Computed values

According to HSE06 on r2SCAN geometries, the N knock-on in Si₃N₄ (single run in a 182-atom β-Si₃N₄ supercell at 0 K, 27.1 eV primary knock-on atom not on a threefold axis, with 3 Si nearest neighbours, launched along [-0.28 -0.4 0.68 1], 27° from head-on with one of them, on a line missing the N atom 2.8 Å ahead by 0.5 Å) (remark: not checked against measurements) has a potential energy over the perfect crystal's (at the trajectory's highest frame) of 20.40 eV.